With r2SCAN, we obtain for a Zn atom (bonded to 4 O; 3.67 Å from the defect) at an O vacancy holding one H (charge -1; as H on metal; the missing O was bonded to 2 In and 2 Zn; nearest metals Zn at 1.8 Å, In at 1.8 Å, Zn at 2.3 Å, In at 2.3 Å and Zn at 3.3 Å) in amorphous indium-zinc oxide (2:1 In:Zn) (remark: not checked against measurements; a learned potential made the glass; the structure isn't a minimum in HSE06; it may ionize in a larger cell; metals trap two of the electrons, and in HSE06 such forms are almost never as stable as charge +1; without the cell's charged background, about 0.2 eV higher per unit of positive charge; with the core hole its sign may differ) an initial-state Zn 1s binding-energy shift (relative to its element's mean in the defect-free film) of 0.23 eV and an initial-state Zn 1s binding-energy shift (relative to the same atom without the defect) of -0.08 eV. Calculations on the magnesium–lanthanum complex (Mg_Hf–La_Hf) in polar orthorhombic HfO2 in Pca2_1, #29 (in its lowest form at each charge) with DD-r2SCAN (remark: not checked against measurements) yield a relaxation volume (charge 0) of 12.9 Å³. Calculations on an O atom (bonded to C and Si, and to Al of the surface) of intact adsorbed Si(OEt)4 on amorphous Al2O3 with 7.2 OH per nm² (coverage 0.45 per nm²) with r2SCAN+rVV10 (remark: one small patch, and a learned potential made the glass; the surface is metastable, as it has a lower form) yield a bond length O-C of 1.48 Å, a bond length O-Si of 1.67 Å, a bond length O-Al (to the surface) of 2.03 Å and a height above the adsorbate-free surface's top heavy atom of 0.1 Å. With HSE06, we obtain for an iron dopant on an yttrium site in cubic Y2O3 (charge +1, spin 2, on the Y site with 6 O at a mean 2.28 Å, about Ci symmetry, nucleus: O with 1 Fe at 1.94 Å and 3 Y at 2.39 to 2.42 Å, 1.94 Å from the atom with the most spin, mean of 2 alike) a net p spin on the atom (in its PAW sphere) of -0.007 electrons. Calculations on an O atom (bonded to 3 In and 1 Ga; 3.75 Å from the defect) at an O vacancy holding one H (charge +1; as H on metal; the missing O was bonded to 4 In; nearest metals In at 2.1 Å, In at 2.1 Å, In at 2.4 Å, In at 2.5 Å and Ga at 3.4 Å) in amorphous In-Ga oxide (In:Ga = 2:1) with HSE06 on r2SCAN geometries (remark: such values missed their lab check; a learned potential made the glass) yield a quadrupole coupling C_Q of ¹⁷O of 2.10 MHz. Calculations on tBuNH2 adsorbed on bare monoclinic ZrO2(-111) (coverage 0.75 per nm², intact) with HSE06-D3//r2SCAN+rVV10 yield an adsorption energy (negative if bound) of -1.74 eV. With HSE06, we obtain for C_i near SiO2/4H-SiC on the polar (0001) and (0001̄) faces (model 3) (4.8 Å into the amorphous SiO2 from interface 1, the Si face, (0001), of 4H-SiC against SiO2, bonded to 1 O + 1 Si at charge +2, bonded to 1 O + 2 Si at charge -2) (remark: one site in one model; includes a wider rearrangement of the stack; the defect moves or rebonds away from this site; its depth differs with its charge; this method missed its lab check) an effective correlation energy U (charge +1) of -0.94 eV and an effective correlation energy U (charge 0) of 3.50 eV. Calculations on gaseous BO (name: boron monoxide) with G0W0@ωB97X-D3(BJ)//ωB97X-D3(BJ) (remark: not checked against measurements) yield a binding energy of occupied level 1 (counted from the highest, with levels of like energy grouped) of 13.2 eV, a binding energy of occupied level 2 (counted from the highest, with levels of like energy grouped) of 13.9 eV, a binding energy of occupied level 3 (counted from the highest, with levels of like energy grouped) of 15.7 eV, a binding energy of occupied level 4 (counted from the highest, with levels of like energy grouped) of 16.1 eV and a binding energy of occupied level 5 (counted from the highest, with levels of like energy grouped) of 31.2 eV.